Simulation summary

With r²SCAN+rVV10, we obtain for NEt3 adsorbed on Si(100)-(2×1), with one Cl on each dimer atom (coverage 0.85 per nm², intact) a shortest nonbonded distance from adsorbate N to surface Cl of 3.22 Å. Calculations on SiH3(NMe2) adsorbed on Si0.5Ge0.5(100)-(2×1), with one Cl on each dimer atom (coverage 0.82 per nm², intact) with r²SCAN+rVV10 (remark: one random arrangement of the alloy) yield a shortest nonbonded distance from adsorbate N to surface Cl of 3.04 Å.